Computed values

MgCdSe2 [Pna21]
functional: DFT-r2SCAN
mass per unit volume: 4.44 g/cm³
energy relative to competing phases: 2 meV atom⁻¹
E_coh: 3.08 eV/atom

SnNiLi2 [F-43m]
functional: DFT-r2SCAN
mass per unit volume: 5.53 g/cm³
energy relative to competing phases: 17 meV atom⁻¹
E_coh: 3.09 eV/atom
density of states at the Fermi level: 0.42 per eV per atom

ordered KNa1.25Li0.75Bi [P-43m]
functional: DFT-PBE
mass per unit volume: 4.00 g/cm³
energy relative to competing phases: 41 meV atom⁻¹
E_coh: 1.89 eV/atom

NiHf [Fd-3m]
functional: DFT-r2SCAN
mass per unit volume: 13.20 g/cm³
E_coh: 5.59 eV/atom

W15V2P3 [Amm2]
functional: DFT-r2SCAN
mass per unit volume: 16.08 g/cm³
energy relative to competing phases: 34 meV atom⁻¹

FeNa2O4 [Cmcm]
functional: r2SCAN+U
mass per unit volume: 2.94 g/cm³
energy relative to competing phases: 125 meV atom⁻¹

MoClF2 [P42/mnm]
functional: r2SCAN+U
mass per unit volume: 4.17 g/cm³
energy relative to competing phases: 33 meV atom⁻¹

orthorhombic SnPd
functional: DFT-PBE
mass per unit volume: 9.35 g/cm³
energy relative to competing phases: -40 meV atom⁻¹
E_coh: 3.96 eV/atom
density of states at the Fermi level: 0.27 per eV per atom

Pd2FeNaO6 [C2/m]
functional: r2SCAN+U
mass per unit volume: 5.18 g/cm³

NaH3S2O8 [P1]
functional: r2SCAN+rVV10
mass per unit volume: 2.21 g/cm³
energy relative to competing phases: 21 meV atom⁻¹
E_coh: 4.08 eV/atom

VRuO4 [I41md]
functional: r2SCAN+U
mass per unit volume: 5.85 g/cm³
density of states at the Fermi level: 0.236 per eV per atom

calcite-type VBO3
functional: DFT-PBE
mass per unit volume: 4.01 g/cm³
energy relative to competing phases: 28 meV atom⁻¹
E_coh: 6.50 eV/atom
density of states at the Fermi level: 0.39 per eV per atom